Simulation summary

r2SCAN+rVV10 run on Rb3Pm2AcTe6 (space group C2/m) finished: electron density of states mass = 1.2 m_e, effective density of conduction states at 300 K = 3.3e+19 per cm³, distance to the next conduction band = 0.24 eV, hole mass = 0.65 m_e, hole density of states mass = 1.2 m_e, effective density of valence states at 300 K = 3.2e+19 per cm³